A neutral P-on-S antisite in a sheet of YZnPS (32-atom cell) was studied in hybrid DFT (HSE06) (remark: doubtful), where its E_vac − E_CBM equals 5.80 eV. an YMoN3(110) slab (#26) (12.1 Å film) was studied in DFT (PBEsol), where its E_vac − E_CBM equals 4.72 eV. Within DFT (r2SCAN), a K3NbSe2Te2(110) slab (#42) (16.2 Å film) is found to have an E_vac − E_CBM of 3.72 eV. A 2D sheet of MoSSe (#51) (1 layer) was studied in HLE17, where its E_vac − E_CBM equals 5.48 eV. a Pb4SnSTe4(010) slab (#8) (4.6 Å film) was studied in HSE03, where its E_vac − E_CBM equals 3.44 eV. The (010) surface of K2Li2ThS4 (C2/m) (8.2 Å film) was studied in hybrid DFT (HSE06), where its E_vac − E_CBM equals 2.52 eV. Within PBEsol+D3, a sheet of In3GaSe4 (Pm) (2 layers) (remark: doubtful) is found to have an E_vac − E_CBM of 4.71 eV. Within HISS, a Pb6Se5Te(010) slab (#12) (13.1 Å film) is found to have an E_vac − E_CBM of 3.52 eV. a ZrTaN3(001) slab (#62) (12.0 Å film) was studied in DFT (r2SCAN), where its E_vac − E_CBM equals 4.60 eV. Within DFT (PBEsol), a MgZrO3(11-20) slab (#148) (8.0 Å film) is found to have an E_vac − E_CBM of 2.82 eV. Within hybrid DFT (HSE06), a GaAlSSe2(010) slab (#9) (11.5 Å film) is found to have an E_vac − E_CBM of 3.52 eV. an orthorhombic GdAlO3(100) slab (5.3 Å film) was studied in DFT (PBEsol), where its E_vac − E_CBM equals 2.67 eV. Within DFT (PBEsol), the (100) surface of Pb5SSe2Te2 (Imm2) (8.8 Å film) is found to have an E_vac − E_CBM of 3.91 eV. Within DFT (PBEsol), a GaAl2AsSb2(010) slab (#8) (8.5 Å film) is found to have an E_vac − E_CBM of 4.19 eV. a SrAl2TiO6(001) slab (#15) (8.3 Å film) was studied in DFT (PBEsol), where its E_vac − E_CBM equals 3.40 eV. a LaSeCl(100) slab (#62) (11.3 Å film) was studied in DFT (PBEsol), where its E_vac − E_CBM equals 4.42 eV.